## trigonal TiMo2Se6 (space group #156)
DFT (LDA) results
density of states within about 0.4 eV of the Fermi level: 0.225 states/eV per atom

## monoclinic Fe3Co5Ni2 (space group #8), Ru on the Fe site (RuFe) (site 1 of 3), 1/9 substitution
DFT-PBEsol results
density of states within about 0.4 eV of the Fermi level: 1.273 states/eV per atom
spin polarisation near the Fermi level: -20.50 %
net spin moment of the cell: 44.37 μB
largest spin moment on one atom: 2.420 μB

## Ti3Pt (space group Pm-3n), Cd substituting for Ti, 4.17% Cd
DFT-PBEsol results
density of states within about 0.4 eV of the Fermi level: 1.143 states/eV per atom

## tetragonal Mg3ZrIr4 (space group #123)
r2SCAN+SOC results
density of states within about 0.4 eV of the Fermi level: 0.402 states/eV per atom